Relaxed structures from a DFT study of a neutral Ga atom on Si's site in clean Si(001)-2×1, strained by +1.5% in its plane

They can include metastable forms and reference structures, such as a clean host or a free molecule. Learned potentials proposed many of the starting structures, and made any amorphous part.

A slab (GaH32Si223, net moment 1 μB), relaxed in r2SCAN+rVV10 with the first 64 atoms held:
256
Lattice="15.6054 0 0 0 15.6054 0 0 0 32.5" pbc="T T F"
H 1.144 1.951 6
H 2.758 1.951 6
H 5.045 1.951 6
H 6.659 1.951 6
H 8.946 1.951 6
H 10.56 1.951 6
H 12.848 1.951 6
H 14.462 1.951 6
H 1.144 5.852 6
H 2.758 5.852 6
H 5.045 5.852 6
H 6.659 5.852 6
H 8.946 5.852 6
H 10.56 5.852 6
H 12.848 5.852 6
H 14.462 5.852 6
H 1.144 9.753 6
H 2.758 9.753 6
H 5.045 9.753 6
H 6.659 9.753 6
H 8.946 9.753 6
H 10.56 9.753 6
H 12.848 9.753 6
H 14.462 9.753 6
H 1.144 13.655 6
H 2.758 13.655 6
H 5.045 13.655 6
H 6.659 13.655 6
H 8.946 13.655 6
H 10.56 13.655 6
H 12.848 13.655 6
H 14.462 13.655 6
Si 0 1.951 6.955
Si 3.901 1.951 6.955
Si 7.803 1.951 6.955
Si 11.704 1.951 6.955
Si 0 5.852 6.955
Si 3.901 5.852 6.955
Si 7.803 5.852 6.955
Si 11.704 5.852 6.955
Si 0 9.753 6.955
Si 3.901 9.753 6.955
Si 7.803 9.753 6.955
Si 11.704 9.753 6.955
Si 0 13.655 6.955
Si 3.901 13.655 6.955
Si 7.803 13.655 6.955
Si 11.704 13.655 6.955
Si 0 0 8.3
Si 3.901 0 8.3
Si 7.803 0 8.3
Si 11.704 0 8.3
Si 0 3.901 8.3
Si 3.901 3.901 8.3
Si 7.803 3.901 8.3
Si 11.704 3.901 8.3
Si 0 7.803 8.3
Si 3.901 7.803 8.3
Si 7.803 7.803 8.3
Si 11.704 7.803 8.3
Si 0 11.704 8.3
Si 3.901 11.704 8.3
Si 7.803 11.704 8.3
Si 11.704 11.704 8.3
Si 1.951 0 9.639
Si 5.852 0 9.646
Si 9.754 0 9.639
Si 13.655 0 9.646
Si 1.95 3.901 9.639
Si 5.852 3.902 9.646
Si 9.753 3.902 9.638
Si 13.654 3.902 9.646
Si 1.951 7.803 9.639
Si 5.852 7.803 9.646
Si 9.754 7.803 9.638
Si 13.655 7.803 9.646
Si 1.951 11.704 9.639
Si 5.852 11.704 9.646
Si 9.753 11.704 9.638
Si 13.654 11.704 9.646
Si 1.951 1.951 10.98
Si 5.853 1.951 10.992
Si 9.753 1.951 10.978
Si 13.654 1.952 10.992
Si 1.951 5.852 10.979
Si 5.853 5.852 10.993
Si 9.753 5.852 10.978
Si 13.654 5.852 10.993
Si 1.951 9.753 10.979
Si 5.853 9.753 10.993
Si 9.753 9.753 10.979
Si 13.654 9.753 10.992
Si 1.951 13.655 10.98
Si 5.853 13.654 10.992
Si 9.753 13.654 10.978
Si 13.654 13.654 10.992
Si 0.007 1.952 12.329
Si 3.895 1.952 12.329
Si 7.812 1.951 12.329
Si 11.695 1.952 12.329
Si 0.007 5.853 12.329
Si 3.894 5.853 12.329
Si 7.812 5.853 12.33
Si 11.695 5.852 12.329
Si 0.007 9.752 12.328
Si 3.894 9.753 12.329
Si 7.811 9.752 12.33
Si 11.695 9.753 12.329
Si 0.007 13.653 12.329
Si 3.895 13.654 12.329
Si 7.812 13.654 12.329
Si 11.695 13.654 12.329
Si 0.005 0 13.671
Si 3.891 0 13.672
Si 7.813 0 13.672
Si 11.687 0 13.671
Si 0.014 3.903 13.672
Si 3.894 3.902 13.673
Si 7.82 3.902 13.673
Si 11.694 3.903 13.674
Si 0.006 7.802 13.674
Si 3.887 7.803 13.673
Si 7.812 7.802 13.675
Si 11.686 7.803 13.673
Si 0.014 11.701 13.672
Si 3.894 11.703 13.673
Si 7.82 11.703 13.673
Si 11.694 11.703 13.674
Si 1.946 0 15.032
Si 5.853 0 14.993
Si 9.75 0 15.044
Si 13.646 0 14.99
Si 1.955 3.903 15.041
Si 5.859 3.903 14.99
Si 9.757 3.903 15.046
Si 13.658 3.904 14.991
Si 1.947 7.803 15.041
Si 5.848 7.803 14.992
Si 9.749 7.803 15.047
Si 13.647 7.803 14.991
Si 1.955 11.702 15.041
Si 5.859 11.702 14.99
Si 9.757 11.702 15.046
Si 13.658 11.701 14.99
Si 5.858 1.954 16.324
Si 13.652 1.952 16.321
Si 5.854 5.853 16.325
Si 13.649 5.854 16.325
Si 5.854 9.753 16.326
Si 13.649 9.751 16.326
Si 5.858 13.652 16.323
Si 13.652 13.653 16.32
Si 1.951 1.947 16.388
Si 9.754 1.951 16.399
Si 1.952 5.854 16.397
Si 9.751 5.853 16.404
Si 1.952 9.752 16.397
Si 9.751 9.752 16.404
Si 1.951 13.658 16.388
Si 9.754 13.654 16.399
Si 3.939 1.948 17.693
Si 15.567 1.946 17.694
Si 7.768 1.955 17.71
Si 11.743 1.955 17.706
Si 3.942 5.853 17.704
Si 7.762 5.855 17.712
Si 11.74 5.854 17.713
Si 15.564 5.853 17.7
Si 3.942 9.752 17.704
Si 7.762 9.751 17.713
Si 11.74 9.75 17.714
Si 15.564 9.753 17.7
Si 11.743 13.65 17.705
Si 3.939 13.657 17.692
Si 7.768 13.651 17.71
Si 15.567 13.66 17.694
Si 3.984 0 19.036
Si 7.771 0 19.048
Si 11.791 -0.001 19.039
Si 15.574 0 19.044
Si 3.931 3.894 19.037
Si 15.527 3.896 19.031
Si 15.571 7.803 19.046
Si 3.93 11.711 19.037
Si 15.527 11.711 19.031
Si 7.727 3.907 19.058
Si 11.733 3.903 19.058
Si 3.99 7.803 19.051
Si 7.768 7.803 19.064
Si 11.772 7.802 19.063
Si 7.727 11.699 19.058
Si 11.733 11.702 19.058
Si 1.986 0 20.26
Si 9.792 -0.001 20.254
Si 1.917 3.899 20.256
Si 9.726 3.915 20.296
Si 1.983 7.803 20.261
Si 9.775 7.802 20.299
Si 1.917 11.708 20.256
Si 9.726 11.689 20.296
Si 5.876 0 20.504
Si 13.686 0 20.507
Si 5.812 3.893 20.499
Si 13.637 3.889 20.497
Si 5.881 7.803 20.529
Si 13.683 7.803 20.508
Si 5.812 11.712 20.498
Si 13.637 11.716 20.497
Si 9.76 1.941 21.578
Si 1.951 1.951 21.573
Si 1.949 5.849 21.57
Si 9.713 5.861 21.634
Si 9.713 9.742 21.634
Si 1.949 9.758 21.569
Si 1.951 13.656 21.574
Si 9.76 13.662 21.579
Si 5.848 1.946 21.896
Si 13.658 1.948 21.9
Si 5.842 5.826 21.897
Si 13.68 5.837 21.881
Si 5.842 9.78 21.897
Si 13.68 9.769 21.88
Si 5.847 13.659 21.896
Si 13.658 13.658 21.901
Si 3.779 1.849 23.114
Si 11.588 1.838 23.116
Si 0.123 2.049 23.113
Si 7.922 2.022 23.106
Si 0.129 5.741 23.113
Si 7.871 5.701 23.149
Si 3.775 5.947 23.105
Si 11.632 5.898 23.11
Si 3.774 9.661 23.104
Si 11.631 9.71 23.109
Si 0.13 9.862 23.112
Si 7.871 9.904 23.15
Si 0.123 13.554 23.115
Si 7.922 13.582 23.107
Si 3.779 13.758 23.116
Si 11.589 13.77 23.117
Si 1.003 -0.001 23.844
Si 8.815 -0.001 23.837
Si 2.894 3.899 23.845
Si 10.684 3.877 23.838
Si 0.998 7.801 23.836
Si 2.893 11.709 23.845
Si 10.683 11.732 23.838
Ga 8.562 7.803 24.014
Si 10.983 7.804 24.317
Si 3.228 0.001 24.529
Si 11.042 0.001 24.547
Si 0.67 3.894 24.534
Si 8.466 3.853 24.515
Si 3.224 7.804 24.508
Si 0.668 11.708 24.535
Si 8.465 11.751 24.516

A slab (GaH32Si223, net moment 1 μB), relaxed in r2SCAN+rVV10 with the first 64 atoms held:
256
Lattice="15.6054 0 0 0 15.6054 0 0 0 32.5" pbc="T T F"
H 1.144 1.951 6
H 2.758 1.951 6
H 5.045 1.951 6
H 6.659 1.951 6
H 8.946 1.951 6
H 10.56 1.951 6
H 12.848 1.951 6
H 14.462 1.951 6
H 1.144 5.852 6
H 2.758 5.852 6
H 5.045 5.852 6
H 6.659 5.852 6
H 8.946 5.852 6
H 10.56 5.852 6
H 12.848 5.852 6
H 14.462 5.852 6
H 1.144 9.753 6
H 2.758 9.753 6
H 5.045 9.753 6
H 6.659 9.753 6
H 8.946 9.753 6
H 10.56 9.753 6
H 12.848 9.753 6
H 14.462 9.753 6
H 1.144 13.655 6
H 2.758 13.655 6
H 5.045 13.655 6
H 6.659 13.655 6
H 8.946 13.655 6
H 10.56 13.655 6
H 12.848 13.655 6
H 14.462 13.655 6
Si 0 1.951 6.955
Si 3.901 1.951 6.955
Si 7.803 1.951 6.955
Si 11.704 1.951 6.955
Si 0 5.852 6.955
Si 3.901 5.852 6.955
Si 7.803 5.852 6.955
Si 11.704 5.852 6.955
Si 0 9.753 6.955
Si 3.901 9.753 6.955
Si 7.803 9.753 6.955
Si 11.704 9.753 6.955
Si 0 13.655 6.955
Si 3.901 13.655 6.955
Si 7.803 13.655 6.955
Si 11.704 13.655 6.955
Si 0 0 8.3
Si 3.901 0 8.3
Si 7.803 0 8.3
Si 11.704 0 8.3
Si 0 3.901 8.3
Si 3.901 3.901 8.3
Si 7.803 3.901 8.3
Si 11.704 3.901 8.3
Si 0 7.803 8.3
Si 3.901 7.803 8.3
Si 7.803 7.803 8.3
Si 11.704 7.803 8.3
Si 0 11.704 8.3
Si 3.901 11.704 8.3
Si 7.803 11.704 8.3
Si 11.704 11.704 8.3
Si 1.95 0 9.639
Si 5.852 0 9.646
Si 9.753 0 9.639
Si 13.654 0 9.646
Si 1.951 3.901 9.64
Si 5.852 3.902 9.646
Si 9.754 3.902 9.638
Si 13.654 3.902 9.646
Si 1.95 7.803 9.639
Si 5.852 7.803 9.646
Si 9.753 7.803 9.638
Si 13.654 7.803 9.646
Si 1.951 11.704 9.64
Si 5.852 11.704 9.646
Si 9.754 11.704 9.638
Si 13.654 11.703 9.646
Si 1.95 1.951 10.98
Si 5.853 1.951 10.992
Si 9.753 1.951 10.978
Si 13.653 1.952 10.992
Si 1.95 5.852 10.98
Si 5.853 5.852 10.992
Si 9.754 5.852 10.978
Si 13.654 5.852 10.993
Si 1.951 9.753 10.98
Si 5.853 9.753 10.992
Si 9.754 9.753 10.979
Si 13.654 9.753 10.993
Si 1.95 13.655 10.98
Si 5.853 13.654 10.992
Si 9.754 13.654 10.978
Si 13.653 13.654 10.992
Si 0.006 1.951 12.329
Si 3.895 1.952 12.329
Si 7.812 1.952 12.329
Si 11.695 1.951 12.329
Si 0.007 5.852 12.33
Si 3.894 5.853 12.329
Si 7.812 5.852 12.329
Si 11.695 5.853 12.33
Si 0.007 9.753 12.33
Si 3.894 9.753 12.329
Si 7.812 9.753 12.329
Si 11.695 9.753 12.33
Si 0.006 13.653 12.329
Si 3.895 13.654 12.329
Si 7.812 13.653 12.329
Si 11.695 13.654 12.329
Si 0.008 0 13.67
Si 3.896 0 13.671
Si 7.82 0 13.67
Si 11.693 0 13.672
Si 0.007 3.902 13.674
Si 3.888 3.903 13.672
Si 7.813 3.902 13.674
Si 11.687 3.902 13.672
Si 0.014 7.802 13.674
Si 3.895 7.803 13.674
Si 7.821 7.802 13.673
Si 11.695 7.803 13.675
Si 0.007 11.703 13.674
Si 3.888 11.703 13.672
Si 7.813 11.703 13.674
Si 11.687 11.704 13.672
Si 1.951 0 15.031
Si 5.862 0 14.989
Si 9.757 0 15.043
Si 13.653 0 14.994
Si 1.948 3.902 15.04
Si 5.849 3.904 14.991
Si 9.75 3.903 15.046
Si 13.647 3.903 14.991
Si 1.955 7.803 15.041
Si 5.861 7.803 14.992
Si 9.758 7.803 15.047
Si 13.658 7.803 14.993
Si 1.948 11.703 15.04
Si 5.85 11.702 14.991
Si 9.75 11.703 15.046
Si 13.647 11.703 14.991
Si 5.855 1.952 16.32
Si 13.647 1.953 16.325
Si 5.859 5.854 16.326
Si 13.652 5.852 16.326
Si 5.859 9.752 16.326
Si 13.652 9.754 16.326
Si 5.855 13.654 16.321
Si 13.647 13.652 16.325
Si 1.948 1.946 16.386
Si 9.753 1.951 16.399
Si 1.953 5.852 16.395
Si 9.756 5.853 16.404
Si 1.953 9.753 16.396
Si 9.756 9.753 16.404
Si 1.947 13.659 16.386
Si 9.752 13.655 16.399
Si 3.937 1.942 17.689
Si 15.565 1.95 17.694
Si 7.765 1.955 17.706
Si 11.737 1.955 17.712
Si 3.945 5.852 17.701
Si 7.769 5.854 17.715
Si 11.744 5.855 17.714
Si 15.567 5.851 17.7
Si 3.945 9.752 17.7
Si 7.768 9.752 17.714
Si 11.744 9.75 17.714
Si 15.567 9.755 17.7
Si 11.737 13.65 17.713
Si 3.937 13.663 17.689
Si 7.765 13.651 17.707
Si 15.565 13.656 17.694
Si 3.932 0 19.045
Si 7.717 0 19.042
Si 15.523 0 19.035
Si 3.976 3.889 19.024
Si 15.573 3.896 19.039
Si 3.941 7.803 19.049
Si 15.526 7.803 19.038
Si 3.975 11.716 19.024
Si 15.573 11.71 19.039
Si 11.734 0 19.052
Si 7.775 3.902 19.059
Si 11.775 3.907 19.061
Si 7.738 7.803 19.063
Si 11.74 7.803 19.064
Si 7.775 11.703 19.06
Si 11.775 11.698 19.062
Si 1.914 0 20.259
Si 9.714 0 20.262
Si 1.984 3.896 20.254
Si 9.78 3.915 20.306
Si 1.921 7.803 20.258
Si 9.735 7.803 20.304
Si 1.984 11.708 20.253
Si 9.78 11.691 20.306
Si 5.821 0 20.509
Si 13.631 0 20.504
Si 5.864 3.881 20.486
Si 13.69 3.895 20.503
Si 5.833 7.802 20.514
Si 13.641 7.802 20.511
Si 5.863 11.724 20.486
Si 13.69 11.711 20.503
Si 9.751 1.942 21.59
Si 1.952 1.95 21.573
Si 1.952 5.848 21.565
Si 9.779 5.867 21.641
Si 9.779 9.739 21.642
Si 1.952 9.757 21.566
Si 1.952 13.655 21.572
Si 9.751 13.664 21.59
Si 5.852 1.947 21.904
Si 13.663 1.945 21.896
Si 5.82 5.821 21.867
Si 13.672 5.84 21.889
Si 5.82 9.784 21.868
Si 13.672 9.766 21.889
Si 5.852 13.658 21.904
Si 13.663 13.66 21.896
Si 0.125 1.846 23.114
Si 7.919 1.813 23.134
Si 11.597 2.036 23.116
Si 3.779 2.052 23.114
Si 3.772 5.738 23.105
Si 7.849 5.796 23.115
Si 11.632 5.793 23.131
Si 0.129 5.948 23.103
Si 0.129 9.656 23.104
Si 7.848 9.808 23.116
Si 11.632 9.812 23.131
Si 3.772 9.869 23.107
Si 3.779 13.555 23.114
Si 11.596 13.571 23.115
Si 0.126 13.758 23.114
Si 7.919 13.793 23.133
Si 2.9 0.001 23.843
Si 8.85 3.827 23.816
Si 1.005 3.897 23.841
Si 2.912 7.804 23.827
Si 1.005 11.707 23.842
Si 8.848 11.777 23.815
Si 10.705 0.001 23.854
Ga 8.784 7.802 24.005
Si 11.165 7.803 24.263
Si 0.676 -0.001 24.528
Si 3.229 3.898 24.531
Si 11.066 3.902 24.494
Si 0.689 7.802 24.504
Si 3.23 11.709 24.532
Si 11.064 11.704 24.491
Si 8.475 0 24.57

A slab (GaH32Si223, net moment 1 μB), relaxed in r2SCAN+rVV10 with the first 64 atoms held:
256
Lattice="15.6054 0 0 0 15.6054 0 0 0 32.5" pbc="T T F"
H 1.144 1.951 6
H 2.758 1.951 6
H 5.045 1.951 6
H 6.659 1.951 6
H 8.946 1.951 6
H 10.56 1.951 6
H 12.848 1.951 6
H 14.462 1.951 6
H 1.144 5.852 6
H 2.758 5.852 6
H 5.045 5.852 6
H 6.659 5.852 6
H 8.946 5.852 6
H 10.56 5.852 6
H 12.848 5.852 6
H 14.462 5.852 6
H 1.144 9.753 6
H 2.758 9.753 6
H 5.045 9.753 6
H 6.659 9.753 6
H 8.946 9.753 6
H 10.56 9.753 6
H 12.848 9.753 6
H 14.462 9.753 6
H 1.144 13.655 6
H 2.758 13.655 6
H 5.045 13.655 6
H 6.659 13.655 6
H 8.946 13.655 6
H 10.56 13.655 6
H 12.848 13.655 6
H 14.462 13.655 6
Si 0 1.951 6.955
Si 3.901 1.951 6.955
Si 7.803 1.951 6.955
Si 11.704 1.951 6.955
Si 0 5.852 6.955
Si 3.901 5.852 6.955
Si 7.803 5.852 6.955
Si 11.704 5.852 6.955
Si 0 9.753 6.955
Si 3.901 9.753 6.955
Si 7.803 9.753 6.955
Si 11.704 9.753 6.955
Si 0 13.655 6.955
Si 3.901 13.655 6.955
Si 7.803 13.655 6.955
Si 11.704 13.655 6.955
Si 0 0 8.3
Si 3.901 0 8.3
Si 7.803 0 8.3
Si 11.704 0 8.3
Si 0 3.901 8.3
Si 3.901 3.901 8.3
Si 7.803 3.901 8.3
Si 11.704 3.901 8.3
Si 0 7.803 8.3
Si 3.901 7.803 8.3
Si 7.803 7.803 8.3
Si 11.704 7.803 8.3
Si 0 11.704 8.3
Si 3.901 11.704 8.3
Si 7.803 11.704 8.3
Si 11.704 11.704 8.3
Si 1.951 0 9.639
Si 5.852 0 9.646
Si 9.753 0 9.639
Si 13.654 0 9.646
Si 1.951 3.902 9.639
Si 5.852 3.902 9.646
Si 9.753 3.902 9.638
Si 13.654 3.901 9.646
Si 1.951 7.803 9.639
Si 5.852 7.802 9.646
Si 9.754 7.802 9.638
Si 13.654 7.802 9.646
Si 1.951 11.704 9.639
Si 5.852 11.704 9.646
Si 9.753 11.704 9.639
Si 13.654 11.704 9.646
Si 1.951 1.951 10.979
Si 5.853 1.951 10.992
Si 9.753 1.951 10.978
Si 13.654 1.951 10.992
Si 1.951 5.852 10.979
Si 5.853 5.852 10.993
Si 9.753 5.852 10.978
Si 13.654 5.852 10.993
Si 1.951 9.753 10.979
Si 5.853 9.753 10.992
Si 9.753 9.753 10.978
Si 13.654 9.753 10.992
Si 1.951 13.655 10.981
Si 5.853 13.655 10.993
Si 9.753 13.655 10.978
Si 13.653 13.655 10.992
Si 0.008 1.951 12.328
Si 3.895 1.952 12.328
Si 7.811 1.951 12.329
Si 11.695 1.952 12.329
Si 0.008 5.852 12.329
Si 3.894 5.852 12.329
Si 7.812 5.852 12.33
Si 11.695 5.852 12.329
Si 0.008 9.752 12.327
Si 3.895 9.752 12.328
Si 7.812 9.751 12.329
Si 11.695 9.753 12.329
Si 0.006 13.655 12.328
Si 3.896 13.655 12.331
Si 7.812 13.655 12.33
Si 11.693 13.655 12.33
Si 0.007 0.001 13.671
Si 3.889 0.002 13.672
Si 7.812 0.001 13.673
Si 11.685 0.002 13.672
Si 0.015 3.901 13.672
Si 3.895 3.902 13.674
Si 7.82 3.901 13.674
Si 11.694 3.902 13.675
Si 0.007 7.802 13.673
Si 3.888 7.802 13.673
Si 7.812 7.802 13.675
Si 11.686 7.803 13.673
Si 0.013 11.703 13.669
Si 3.897 11.702 13.673
Si 7.82 11.702 13.672
Si 11.693 11.703 13.673
Si 1.947 -0.001 15.038
Si 5.85 0.003 14.992
Si 9.748 0.004 15.046
Si 13.647 0.004 14.987
Si 1.955 3.901 15.04
Si 5.86 3.903 14.992
Si 9.757 3.903 15.047
Si 13.659 3.903 14.989
Si 1.947 7.802 15.041
Si 5.848 7.801 14.992
Si 9.749 7.802 15.047
Si 13.647 7.803 14.989
Si 1.954 11.703 15.035
Si 5.862 11.7 14.992
Si 9.756 11.701 15.045
Si 13.657 11.703 14.987
Si 5.857 1.954 16.327
Si 13.648 1.954 16.323
Si 5.855 5.852 16.327
Si 13.652 5.853 16.322
Si 5.857 9.749 16.329
Si 13.648 9.753 16.323
Si 5.855 13.654 16.318
Si 13.657 13.657 16.313
Si 1.949 1.948 16.392
Si 9.752 1.954 16.405
Si 1.951 5.851 16.396
Si 9.752 5.852 16.405
Si 1.949 9.755 16.39
Si 9.751 9.751 16.404
Si 1.956 13.652 16.389
Si 9.753 13.655 16.396
Si 3.939 1.946 17.696
Si 15.562 1.95 17.697
Si 7.765 1.961 17.719
Si 11.74 1.962 17.713
Si 3.941 5.849 17.703
Si 7.763 5.854 17.715
Si 11.745 5.853 17.709
Si 15.565 5.855 17.699
Si 7.766 9.741 17.72
Si 3.937 9.754 17.696
Si 11.74 9.751 17.712
Si 15.564 9.755 17.695
Si 3.944 13.645 17.698
Si 7.763 13.654 17.702
Si 11.748 13.658 17.694
Si 15.571 13.655 17.69
Si 7.769 0 19.049
Si 11.791 0.001 19.039
Si 3.929 3.892 19.041
Si 15.516 3.901 19.036
Si 3.978 7.807 19.035
Si 15.571 7.807 19.041
Si 3.94 11.699 19.049
Si 7.721 11.703 19.045
Si 11.744 11.714 19.042
Si 15.53 11.707 19.032
Si 3.984 15.597 19.034
Si 15.58 15.601 19.035
Si 7.722 3.912 19.07
Si 11.723 3.913 19.067
Si 7.771 7.791 19.079
Si 11.779 7.798 19.059
Si 9.79 0.002 20.259
Si 1.909 3.896 20.253
Si 9.716 3.951 20.311
Si 1.98 7.804 20.257
Si 9.792 7.789 20.305
Si 1.92 11.701 20.26
Si 9.727 11.717 20.253
Si 1.988 15.601 20.257
Si 5.805 3.906 20.512
Si 13.626 3.905 20.51
Si 5.858 7.797 20.511
Si 13.688 7.807 20.508
Si 5.828 11.69 20.517
Si 13.638 11.71 20.495
Si 5.876 15.592 20.503
Si 13.695 15.597 20.494
Si 1.954 1.947 21.568
Si 9.78 1.966 21.563
Si 1.915 5.848 21.561
Si 1.958 9.752 21.577
Si 9.762 9.772 21.561
Si 1.955 13.652 21.572
Si 9.76 13.662 21.584
Si 9.75 5.867 21.705
Si 5.83 1.939 21.883
Si 13.68 1.938 21.878
Si 5.763 5.854 21.894
Si 13.676 5.859 21.905
Si 5.87 9.741 21.914
Si 13.673 9.767 21.885
Si 5.854 13.645 21.903
Si 13.668 13.653 21.894
Si 3.773 1.844 23.118
Si 11.619 1.833 23.082
Si 7.916 1.908 23.068
Si 0.129 2.046 23.108
Si 0.12 5.747 23.116
Si 3.72 5.959 23.092
Si 3.789 9.647 23.119
Si 11.606 9.687 23.087
Si 7.964 9.834 23.109
Si 0.128 9.86 23.112
Si 0.129 13.549 23.113
Si 7.919 13.496 23.134
Si 3.782 13.751 23.114
Si 11.601 13.757 23.112
Si 11.652 5.989 23.162
Ga 7.719 5.825 23.274
Si 2.883 3.899 23.838
Si 0.995 7.804 23.842
Si 2.906 11.698 23.843
Si 10.705 11.716 23.837
Si 8.849 15.51 23.828
Si 1.006 15.601 23.841
Si 10.901 3.901 23.892
Si 8.809 7.802 23.928
Si 8.628 3.837 24.181
Si 11.07 -0.001 24.53
Si 0.661 3.893 24.528
Si 3.216 7.799 24.526
Si 11.073 7.863 24.507
Si 0.681 11.704 24.531
Si 3.23 15.599 24.531
Si 8.479 11.668 24.551
